Computed values

hafnium zirconate (No. 7), O self-interstitial, spin magnetic moments of 0 and 1 μB in charge states +2 and +1, respectively, metastable in charge state +1 by r2SCAN meta-GGA (remark: one charge is never the lowest (negative U); the host also self-traps holes; such energies were too low in their lab check) → vertical optical ionization energy, hole to the valence band, initial charge state +2 3.88 eV